DFT results

At the SevenNet-0+D3(BJ) (machine-learned potential) level, orthorhombic Zn2K2Rb2SiGe (Amm2) shows a polycrystalline shear modulus in the Voigt-Reuss-Hill approximation of 6.80 GPa, a VRH Young's modulus of 17.75 GPa, a highest Γ-point phonon frequency of the simulation cell of 295.5 cm^-1, a RbKZnGe–RbKZnSi mixing energy (Amm2 endmembers as reference) of -2.997 meV/atom, a νH of 0.305 and a vL (polycrystal) of 2.752 km s⁻¹.
According to DFT-PBEsol, trigonal Ga2AlIn3Sb6 (P31m) has a polycrystalline shear modulus in the Voigt-Reuss-Hill approximation of 23.65 GPa, a VRH Young's modulus of 60.61 GPa, a highest Γ-point phonon frequency of the simulation cell of 290.0 cm^-1, an InGaSb2–InAlSb2 mixing energy (P3m1 endmembers as reference) of 1.343 meV/atom, a νH of 0.281 and a Vickers hardness HV from an empirical formula of 3.571 GPa.
According to PET-OMat-S+D3(BJ) (machine-learned potential), Cs4Na2Li2Te3Se (Fmm2) has a polycrystalline shear modulus in the Voigt-Reuss-Hill approximation of 8.45 GPa, a VRH Young's modulus of 21.83 GPa, a highest Γ-point phonon frequency of the simulation cell of 261.1 cm^-1, a Cs2NaLiTe2–Cs2NaLiSe2 mixing energy (P-4m2 endmembers as reference) of 6.898 meV/atom, a νH of 0.292 and a vL (polycrystal) of 2.635 km s⁻¹.
According to PET-OMat-S+D3(BJ) (machine-learned potential), monoclinic GaInS2Se (Cm) has a polycrystalline shear modulus in the Voigt-Reuss-Hill approximation of 18.28 GPa, a VRH Young's modulus of 46.19 GPa, a νH of 0.263, a vL (polycrystal) of 3.572 km s⁻¹, a transverse elastic wave velocity in the polycrystal of 2.025 km s⁻¹ and a ΘD (elastic) of 231.1 K.
According to MACE-MPA-0 (machine-learned potential), Mg2Cd2S2TeSe (Pm) has a polycrystalline shear modulus in the Voigt-Reuss-Hill approximation of 15.28 GPa, a VRH Young's modulus of 41.05 GPa, a highest Γ-point phonon frequency of the simulation cell of 321.5 cm^-1, a MgCdSSe–MgCdSTe mixing energy (Pmc21 endmembers as reference) of 10.12 meV/atom, a νH of 0.343 and a vL (polycrystal) of 4.011 km s⁻¹.
At the SevenNet-0+D3(BJ) (machine-learned potential) level, orthorhombic AlRbS2 (Ama2) shows a polycrystalline shear modulus in the Voigt-Reuss-Hill approximation of 4.24 GPa, a VRH Young's modulus of 11.41 GPa, a νH of 0.344, a vL (polycrystal) of 2.724 km s⁻¹, a transverse elastic wave velocity in the polycrystal of 1.329 km s⁻¹ and a ΘD (elastic) of 142.3 K.
At the PET-OMat-S (machine-learned potential) level, In2Al5GaB2P10 (Cm) shows a polycrystalline shear modulus in the Voigt-Reuss-Hill approximation of 42.67 GPa, a VRH Young's modulus of 108.9 GPa, a highest Γ-point phonon frequency of the simulation cell of 697.5 cm^-1, an InGa3BP5–InAl3BP5 mixing energy (R3m endmembers as reference) of -0.363 meV/atom, a νH of 0.276 and a Vickers hardness HV from an empirical formula of 6.443 GPa.
At the MACE-MPA-0 (machine-learned potential) level, tetragonal CoRhSr2Si2 (P-4m2) shows a polycrystalline shear modulus in the Voigt-Reuss-Hill approximation of 23.93 GPa, a VRH Young's modulus of 59.71 GPa, an elastic stiffness coefficient c11 of 106.5 GPa, an elastic stiffness coefficient c12 of 27.52 GPa, an elastic stiffness coefficient c13 of 28.48 GPa and an elastic stiffness coefficient c33 of 33.21 GPa.